Simulation summary

Compound & Case & Theory & Remark & Decadic logarithm of the reaction rate constant in cm³ per molecule per second at 100 °C in the high-pressure limit & Decadic logarithm of the reaction rate constant in cm³ per molecule per second at 200 °C in the high-pressure limit & Decadic logarithm of the reaction rate constant in cm³ per molecule per second at 300 °C in the high-pressure limit & Decadic logarithm of the reaction rate constant in cm³ per molecule per second at 400 °C in the high-pressure limit \\
\hline
gas-phase reaction NH3 + SiCl(OSiH3)3 → HCl + Si(NH2)(OSiH3)3 & second reactant: a molecular model of a chloride; surface modeled: silica & transition-state theory with Eckart tunneling on ωB97M-V//ωB97X-D3(BJ) & not checked against measurements & -20.0 & -18.8 & -17.9 & -17.3 \\
WBr5 + (CH3)3CNH2 → W((CH3)3CNH)Br4 + HBr (protonolysis, gas phase) & - & transition-state theory with Eckart tunneling on PBE0-D3(BJ)//ωB97X-D3(BJ) & the same calculation in ωB97M-V missed its lab check on rates; strong spin-orbit coupling is left out & -18.2 & -17.8 & -17.4 & -17.2 \\
gas-phase ligand-exchange reaction TiH3Cl + SiH4 → TiH4 + SiH3Cl & - & transition-state theory with Eckart tunneling on PBE0-D3(BJ)//ωB97X-D3(BJ) & not checked against measurements & -27.6 & -23.7 & -21.3 & -19.6 \\
gas-phase silylation Rh(hfac)(CO)2 + SiH2Cl2 → Rh(SiHCl2)(CO)2 + Hhfac & Hhfac: hexafluoroacetylacetone (enol), hfac: hexafluoroacetylacetonate & transition-state theory with Eckart tunneling on PW6B95-D3(BJ)//ωB97X-D3(BJ) & not checked against measurements & -28.6 & -25.7 & -23.7 & -22.4 \\
the gas-phase protolysis NiCp2 + CH3SH → Ni(CH3S)Cp + CpH & - & transition-state theory with Eckart tunneling on r2SCAN-D4//ωB97X-D3(BJ) & the same calculation in ωB97M-V missed its lab check on rates & -20.5 & -19.0 & -18.0 & -17.3 \\
the gas-phase ligand exchange Cu(hfac)(vtms) + BH3 → CuH(vtms) + BH2OC(CF3)(CHC(CF3)(O)) & hfac: hexafluoroacetylacetonate, vtms: vinyltrimethylsilane, SiC5H12 & transition-state theory with Eckart tunneling on ωB97M-V//ωB97X-D3(BJ) & not checked against measurements; overstated, as the saddle lies below the reactants & -10.6 & -9.9 & -10.0 & -10.5 \\
vapor-phase SiHCl insertion into a bond of RhCl3 producing Rh(SiHCl2)Cl2 & - & transition-state theory with Eckart tunneling on CCSD(T)//ωB97X-D3(BJ) & the same calculation in ωB97M-V missed its lab check on rates; in ωB97M-V at 300 °C it's limited by collisions, so only an upper bound; a ground state's spin is unsure; overstated, as the saddle lies below the reactants; may be far slower at low pressure; its basis overbinds saddles with such heavy atoms, so the barrier is probably too low & -9.5 & -9.5 & -9.4 & -9.4 \\
homogeneous gas reaction Si(CH3)4 + CF3 → Si(CH2)(CH3)3 + CHF3 (abstraction route) & - & transition-state theory with Eckart tunneling on PW6B95-D3(BJ)//ωB97X-D3(BJ) & - & -16.7 & -16.1 & -15.7 & -15.3 \\
the gas-phase ligand exchange WCl6 + GeH4 → WHCl5 + GeH3Cl & - & transition-state theory with Eckart tunneling on PBE0-D3(BJ)//ωB97X-D3(BJ) & not checked against measurements; part of the path wasn't followed, so the barrier may be higher & -26.7 & -23.7 & -21.7 & -20.2 \\
the gas-phase ligand exchange MoBr4 + BCl3 → MoBr3Cl + BBrCl2 & - & transition-state theory with Eckart tunneling on ωB97M-V//ωB97X-D3(BJ) & not checked against measurements; one step's saddle wasn't found in DFT & -17.4 & -16.7 & -16.2 & -15.9 \\
SiH(CH3)(NH2)2 + NH3 → SiH(NH2)3 + CH4 (gas-phase protonolysis) & - & transition-state theory with Eckart tunneling on PW6B95-D3(BJ)//ωB97X-D3(BJ) & the same calculation in ωB97M-V missed its lab check on rates & -37.5 & -32.8 & -29.6 & -27.3 \\
oxidative addition Co(CH2CHCH2)(CO)2(g) + CH4(g) → CoH(CH2CHCH2)(CH3)(CO)2(g) & - & transition-state theory with Eckart tunneling on CCSD(T)//ωB97X-D3(BJ) & the same calculation in ωB97M-V missed its lab check on rates; a large T1 diagnostic; may be far slower at low pressure; its basis overbinds saddles with such heavy atoms, so the barrier is probably too low & -28.4 & -25.2 & -23.1 & -21.6 \\
gas-phase ligand-exchange reaction HfI4 + SiH2Cl2 → HfHI3 + SiHCl2I & - & transition-state theory with Eckart tunneling on r2SCAN-D4//ωB97X-D3(BJ) & not checked against measurements & -29.8 & -26.7 & -24.6 & -23.1 \\
gas-phase activation of CH3OH by Ir(Me-amd)(CO)2 to give the oxidative addition product IrH(Me-amd)(CH3O)(CO)2 & Me-amd: N,N'-dimethylacetamidinate & transition-state theory with Eckart tunneling on PBE0-D3(BJ)//ωB97X-D3(BJ) & the same calculation in ωB97M-V missed its lab check on rates; may be far slower at low pressure & -35.5 & -31.2 & -28.3 & -26.2 \\
gas-phase ligand-exchange reaction MoO2Br2 + Ga(CH3)3 → MoO2(CH3)Br + Ga(CH3)2Br & - & transition-state theory with Eckart tunneling on r2SCAN-D4//ωB97X-D3(BJ) & not checked against measurements; overstated, as the saddle lies below the reactants & -15.1 & -15.2 & -15.2 & -15.2 \\
vapor-phase GeH2 insertion into a bond of Sn(CH3)4 producing Sn(GeH2CH3)(CH3)3 & - & transition-state theory with Eckart tunneling on ωB97M-V//ωB97X-D3(BJ) & this method missed its lab check on rates; may be far slower at low pressure & -16.2 & -15.6 & -15.2 & -14.9 \\
ScBr3 + CH3C(O)OH → Sc(CH3C(O)O)Br2 + HBr (protonolysis, gas phase) & - & transition-state theory with Eckart tunneling on PW6B95-D3(BJ)//ωB97X-D3(BJ) & the same calculation in ωB97M-V missed its lab check on rates; in ωB97M-V at 300 °C it's limited by collisions, so only an upper bound; overstated, as the saddle lies below the reactants & -9.5 & -9.5 & -9.5 & -9.7 \\
SiI(OCH3)3 + HI → SiI2(OCH3)2 + CH3OH (gas-phase protonolysis) & - & transition-state theory with Eckart tunneling on PBE0-D3(BJ)//ωB97X-D3(BJ) & the same calculation in ωB97M-V missed its lab check on rates & -24.7 & -22.4 & -20.9 & -19.8 \\
the gas-phase abstraction MoCp2Cl2 + CH3 → MoCp2Cl + CH3Cl & - & transition-state theory with Eckart tunneling on ωB97M-V//ωB97X-D3(BJ) & not checked against measurements & -20.6 & -19.1 & -18.1 & -17.4 \\
Pt(OH)F5 + H2O → Pt(OH)2F4 + HF (gas-phase protonolysis) & - & transition-state theory with Eckart tunneling on CCSD(T)//ωB97X-D3(BJ) & the same calculation in ωB97M-V missed its lab check on rates; strong spin-orbit coupling is left out; its basis overbinds saddles with such heavy atoms, so the barrier is probably too low & -16.3 & -15.5 & -14.9 & -14.5 \\
the gas-phase ligand exchange Ti(CH3)Cl3 + SiH2Cl2 → TiH(CH3)Cl2 + SiHCl3 & - & transition-state theory with Eckart tunneling on ωB97M-V//ωB97X-D3(BJ) & not checked against measurements & -30.5 & -27.2 & -25.1 & -23.5 \\
gas-phase silylation Ni(tmeda)Cl2 + SiHCl3 → Ni(SiCl3)(tmeda)Cl + HCl & tmeda: tetramethylethylenediamine & transition-state theory with Eckart tunneling on ωB97M-V//ωB97X-D3(BJ) (ωB97X-V for some structures) & not checked against measurements & -33.6 & -29.8 & -27.3 & -25.5 \\
vapor-phase GeH2 insertion into a bond of SiBr4 producing GeH2BrSiBr3 & - & transition-state theory with Eckart tunneling on ωB97M-V//ωB97X-D3(BJ) & this method missed its lab check on rates; overstated, as the saddle lies below the reactants; may be far slower at low pressure & -14.4 & -14.3 & -14.1 & -14.0 \\
the gas-phase ligand exchange Co(acac)2 + SiH(CH3)3 → CoH(acac) + Si(CH3)3(OC(CH3)(CHC(CH3)(O))) & acac: acetylacetonate & transition-state theory with Eckart tunneling on r2SCAN-D4//ωB97X-D3(BJ) & not checked against measurements & -27.8 & -25.0 & -23.3 & -22.1 \\